Simulation summary

trigonal Zr2HfO6 (space group P-3m1, no. 164) (pressurized to 5 GPa) was studied in r²SCAN, where its electron band mass equals 0.94 m0.